First-principles data

[r²SCAN] amorphous Ta2O5, H on O's site, mean over sites (remark: the same calculation in HSE06 failed its lab check; a learned potential made the glass): transition level above valence band (+1/0) = 3.59 eV, transition level above valence band (0/-1) = 3.65 eV, transition level above valence band (+1/-1) = 3.62 eV
[r2SCAN+rVV10] Sb49Si11Te40 glass (remark: a learned potential made the glass): density = 5.620 g/cm³, Young's modulus = 24.604 GPa, mean coordination = 2.850, mean bond length = 2.802 Å, formation energy = 0.062 eV/atom
[r2SCAN+rVV10] amorphous Zr87Hf13 oxide (remark: a learned potential made the glass): density = 6.072 g/cm³, Young's modulus = 135.444 GPa, mean coordination of the cations = 6.575, mean bond length = 2.134 Å, formation energy = -3.661 eV/atom
[HSE06] amorphous SiO2, interstitial Cl, mean over sites (remark: this method failed its lab check; a learned potential made the glass; HSE06 spreads holes too much in silica): effective correlation energy U (charge 0) = 1.70 eV
[r2SCAN+rVV10] Hf0.6Al0.4O1.8 glass (remark: a learned potential made the glass): density = 7.509 g/cm³, Young's modulus = 156.271 GPa, mean coordination of the cations = 5.776, mean bond length = 2.015 Å, formation energy = -3.535 eV/atom
[r2SCAN+rVV10] amorphous Si39Hf37Al24 oxide (remark: a learned potential made the glass; this method failed its lab check; its conductivities tend to be low): Allen-Feldman thermal conductivity at 300 K = 0.682 W/(m K), thermal diffusivity at 300 K = 0.323 mm²/s
[r2SCAN+rVV10] Si0.71Mg0.29OxNy glass (N/(N+O) = 0.66) (remark: a learned potential made the glass): harmonic heat capacity (500 K) = 0.991 J/(g K), harmonic heat capacity (600 K) = 1.05 J/(g K)
[r2SCAN+rVV10] Si0.54Na0.3Al0.16O1.47 glass (remark: a learned potential made the glass): harmonic heat capacity (500 K) = 1.01 J/(g K), harmonic heat capacity (600 K) = 1.06 J/(g K)
[r2SCAN+rVV10] Ta0.74Ge0.26O2.37 glass (remark: a learned potential made the glass): harmonic heat capacity (100 K) = 0.138 J/(g K), harmonic heat capacity (150 K) = 0.202 J/(g K), harmonic heat capacity (200 K) = 0.253 J/(g K), harmonic heat capacity (250 K) = 0.291 J/(g K), harmonic heat capacity (300 K) = 0.321 J/(g K), harmonic heat capacity (400 K) = 0.360 J/(g K)
[r2SCAN+D3] Ge28Se34.2Si15Te22.8 glass (remark: a learned potential made the glass): formation energy = -0.129 eV/atom
[r2SCAN with HSE06's shift] amorphous Hf76Sc14Si10 oxide (remark: a learned potential made the glass): calculated Tauc gap = 5.580 eV, refractive index at 633 nm = 2.041
[r²SCAN] Hf0.86Y0.14O1.93 glass (remark: a learned potential made the glass): static dielectric constant = 20.511
[HSE06] O0.6667Hf0.1667Si0.1667 glass, P incorporated on the Si site (P_{Si}), mean of the individual site values (remark: this method failed its lab check; a learned potential made the glass): transition level above valence band (+1/0) = 5.19 eV, transition level below conduction band (+1/0) = 0.75 eV, transition level above valence band (0/-1) = 3.29 eV, transition level below conduction band (0/-1) = 2.65 eV, transition level above valence band (+1/-1) = 4.24 eV, transition level below conduction band (+1/-1) = 1.70 eV
[r²SCAN] Si0.59Al0.29Y0.07Ti0.05OxNy glass (N/(N+O) = 0.28) (remark: a learned potential made the glass): formation energy = -2.456 eV/atom
[HSE06] O0.6Al0.4 glass, Pt incorporated on the Al site (Pt_{Al}), mean of the individual site values (remark: this method missed its lab check; a learned potential made the glass; often inside a band): vertical level above valence band (charge -2 to -3) = 6.19 eV, vertical level below conduction band (charge -2 to -3) = -0.73 eV
[r2SCAN+rVV10] Ta0.52Ba0.19Ti0.17Zr0.12O2.07 glass (remark: a learned potential made the glass): electronic dielectric constant = 4.18, static dielectric constant = 19.3